Computed values

We ran DFT (r2SCAN) on the Ti-terminated C49 TiSi2(010) / 8 Cl atoms per nm² / Si2-terminated C49 TiSi2(010) junction (stack order bottom → top, close-packed rows ∥) (remark: this method missed its lab check; an idealized interface) and found that its W_sep,min is 0.21 J/m2.